Calculated properties

| formula | space group | system | functional | remark | heat of formation [eV per atom] |
|---|---|---|---|---|---|
| Ba2NbO6Zr | P4/mmm, No. 123 | - | GGA-PBE | doubtful: it includes the strain energy of another functional's geometry | -3.03 |
| Ag3BS3 | R-3c, No. 167 | - | SevenNet-0 (machine-learned potential) | doubtful: it relaxed to a cell whose proportions differ from the given one's by over 8% | -0.19 |
| ISbSn2 | P-6m2, No. 187 | - | DFT-LDA | doubtful: it includes the strain energy of another functional's geometry | -0.26 |
| GaInSe2 | R3m, No. 160 | - | PBEsol+D3(BJ) | doubtful: it includes the strain energy of another functional's geometry | -0.43 |
| SSeW | - | 2D form | SCAN | - | -0.66 |
| Al2As3Ga4P3 | Cm, No. 8 | - | PET-OMat-S (machine-learned potential) | - | -0.42 |
| SnMoS4 | - | sheet | GGA-PBE | - | -0.31 |
| CaZrCo10 | P6/mmm | - | r2SCAN meta-GGA | doubtful: it includes the strain energy of another functional's geometry | -0.01 |
| Cl2P2TaY | R-3m, No. 166 | - | GGA-PBE | - | -0.59 |
| Al3Cu2Ni | P-3m1, No. 164 | - | GGA-PBEsol | doubtful: it includes the strain energy of another functional's geometry | -0.36 |
| Al2O6SrZr | I-42m, No. 121 | - | SCAN | - | -3.40 |
| Al2BaHfO6 | P4/mmm, No. 123 | - | LAK | doubtful: it includes the strain energy of another functional's geometry | -3.15 |